Computed values

A-La2O3, missing O atom neighboring a F-for-O substitution, charge -1, spin 1, on the O site with 6 La at a mean 2.73 Å and the O site with 4 La at a mean 2.39 Å, about Cs symmetry, nucleus: La with 7 O at 2.32 to 2.75 Å, 6.62 Å from the atom with the most spin, mean of 2 alike by DD-PBE0 on HSE06 geometries => local spin population from Voronoi analysis 0.004 electrons
wurtzite GaN (P63mc), Ca on Ga's site, charge +1, spin 1, about Cs symmetry, nucleus: Ca with 4 N at 2.19 to 2.26 Å, part of the defect, 2.26 Å from the atom with the most spin by PBEsol on HSE06 geometries (remark: the isotropic part lacks core polarization) => isotropic ⁴³Ca hyperfine coupling a 4.20 MHz, anisotropic ⁴³Ca hyperfine constant b (A∥ = a + 2b) 1.88 MHz
a single Nb adatom on Fe(100) by r2SCAN+rVV10 (remark: this method missed its lab check on barriers; functionals disagree on its spin) => adatom migration barrier for hopping in the most favourable direction 0.522 eV, E_exch, barrier for swapping with a top-layer atom 0.938 eV
Si2N2O (Cmc2_1, orthorhombic), antisite O on the N sublattice neighboring antisite N on the O sublattice, in its lowest form at each charge by DFT-r2SCAN (remark: not checked against measurements) => minimum eigenvalue of the elastic dipole tensor P(q = -2), electron chemical potential at the VBM (positive for a defect that expands the host) -3.5 eV, middle of the three eigenvalues of the elastic dipole P, charge state q = -2, Fermi level pinned at the VBM, P > 0 for expansion 1.7 eV, elastic dipole tensor, max. principal value (q = -2, EF at VBM, > 0 for expansion) 10.1 eV